Σ21 (541)[-111] symmetric tilt grain boundary in bcc Fe by PBEsol (remark: the same calculation in r2SCAN missed its lab check) → grain boundary energy 1.739 J/m²
Σ39 (752)[-111] symmetric tilt grain boundary in fcc Al by RPBE (remark: the same calculation in r2SCAN missed its lab check) → grain boundary energy 0.486 J/m²
β-Ga2O3 twin boundary with twin plane (-101) by HSE06 (remark: not checked against measurements) → grain boundary energy 1.138 J/m²
the Σ21 (111) twist grain boundary in fcc Cu by RPBE (remark: the same calculation in r2SCAN missed its lab check) → grain boundary energy 0.332 J/m²
Σ31 (651)[-111] symmetric tilt grain boundary in CsCl-type IrAl by PBEsol (remark: not checked against measurements) → grain boundary energy 1.255 J/m²
Σ99 (557)[1-10] symmetric tilt grain boundary in diamond-cubic C by r2SCAN (remark: not checked against measurements; a lower structure may exist) → grain boundary energy 2.668 J/m², excess volume per area 0.24 Å
Σ41 (910)[001] symmetric tilt grain boundary in bcc Ta by r2SCAN (remark: this method missed its lab check; a lower structure may exist) → grain boundary energy 1.036 J/m², excess volume per area 0.14 Å
Σ75 (7-51)[11-2] symmetric tilt grain boundary in rock-salt TiN by r2SCAN (remark: not checked against measurements) → grain boundary energy 2.357 J/m², excess volume per area 0.48 Å
Σ21 (4-21)[11-2] symmetric tilt grain boundary in CsCl-type RuAl by PBEsol (remark: not checked against measurements) → grain boundary energy 1.702 J/m²
Σ17 (410)[001] symmetric tilt grain boundary in fluorite CoSi2 by RPBE (remark: not checked against measurements; may include another fault beside the boundary; a lower structure may exist) → grain boundary energy 1.016 J/m²
(31-43) twin boundary in hcp Zr by RPBE (remark: the same calculation in r2SCAN missed its lab check; may depend on the cell's size; the boundary is a wide layer) → grain boundary energy 0.605 J/m²
symmetric tilt grain boundary on the (104) plane about the [010] axis in MoSi2 (C11b structure) by PBEsol (remark: not checked against measurements) → grain boundary energy 1.778 J/m²
Σ3 [1-10]((441)/(225)) asymmetric tilt GB of fcc Au by PBEsol (remark: the same calculation in r2SCAN missed its lab check; sensitive to the k-points) → grain boundary energy 0.209 J/m²
(32-51) boundary between twin-related grains of WC in the WC crystal structure by RPBE (remark: not checked against measurements; a lower structure may exist) → grain boundary energy 3.864 J/m²
asymmetric 38.8° grain boundary (-8 -11 10)/(16 -5 -2) (Σ95) in CsCl-type NiAl by r2SCAN (remark: not checked against measurements) → grain boundary energy 1.27 J/m²
Σ43 (335)[1-10] symmetric tilt grain boundary in bcc Mo by r2SCAN (remark: this method missed its lab check) → grain boundary energy 1.64 J/m², excess volume per area 0.12 Å
symmetrical Σ83 tilt boundary in f.c.c. silver with boundary plane (735) and misorientation axis [11-2] by PBEsol (remark: the same calculation in r2SCAN missed its lab check) → grain boundary energy 0.665 J/m²
(21-32) twin boundary in hcp Hf by PBEsol (remark: the same calculation in r2SCAN missed its lab check; may depend on the cell's size; the boundary is a wide layer) → grain boundary energy 0.925 J/m²
Σ15 (5-12)[11-2] symmetric tilt grain boundary in diamond-cubic Ge by HSE06 (remark: not checked against measurements; may depend on the cell's size) → grain boundary energy 0.679 J/m²
the Σ11 (995)/(-3 -3 13)[1-10] asymmetric tilt grain boundary in fcc Ir by r2SCAN (remark: this method missed its lab check) → grain boundary energy 1.356 J/m², excess volume per area 0.24 Å
non-symmetric 28° GB on (-5 5 -6)_1/(-1 1 -4)_2 in the θ phase of CuAl2 by r2SCAN (remark: not checked against measurements; sensitive to the k-points) → grain boundary energy 0.34 J/m²
the Σ17 (334)[1-10] symmetric tilt grain boundary in diamond-cubic Si by r2SCAN (remark: not checked against measurements; may depend on the cell's size) → grain boundary energy 0.638 J/m², excess volume per area 0.27 Å
the (013) twin boundary in MnP-type NiSi by r2SCAN (remark: not checked against measurements) → grain boundary energy 0.45 J/m², excess volume per area 0.26 Å
Σ57 (227)[1-10] symmetric tilt grain boundary in fcc Rh by PBEsol (remark: the same calculation in r2SCAN missed its lab check) → grain boundary energy 1.278 J/m²
(001) twin boundary in monoclinic ZrO2 by PBEsol (remark: not checked against measurements; may depend on the cell's size) → grain boundary energy 0.442 J/m²
symmetric tilt grain boundary on the (334) plane about the [1-10] axis in WSi2 (C11b structure) by PBEsol (remark: not checked against measurements) → grain boundary energy 2.135 J/m²
[1-10] symmetric tilt Σ33(441) GB in body-centred cubic W by PBEsol (remark: the same calculation in r2SCAN missed its lab check) → grain boundary energy 2.496 J/m²
hcp Ru (10-12)[1-210] symmetric tilt grain boundary by RPBE (remark: the same calculation in r2SCAN missed its lab check) → grain boundary energy 0.877 J/m²
Σ9 (114)[1-10] symmetric tilt grain boundary in CsCl-type RhAl by r2SCAN (remark: not checked against measurements) → grain boundary energy 1.403 J/m², excess volume per area 0.42 Å
the (20-21) twin boundary in WC-type TaN by RPBE (remark: not checked against measurements; a lower structure may exist) → grain boundary energy 2.208 J/m²
[11-2] symmetric tilt Σ33(714) GB in body-centred cubic Nb by RPBE (remark: the same calculation in r2SCAN missed its lab check) → grain boundary energy 1.219 J/m²
(212) twin boundary in rutile SnO2 by HSE06 (remark: not checked against measurements) → grain boundary energy 1.434 J/m²